Computed values

r2SCAN+U gives NiTiTaO₆ [P4₂nm, No. 102] an average Bader charge of Ni of 1.54 e, an average Bader charge of Ti of 2.41 e, an average Bader charge of Ta of 3.04 e and an average Bader charge of O of -1.16 e.
r2SCAN+U predicts that Na₄Ce₂Cl₉ [P-3c1, No. 165] has an average Bader charge of Na of 0.89 e, an average Bader charge of Ce of 1.87 e and an average Bader charge of Cl of -0.81 e.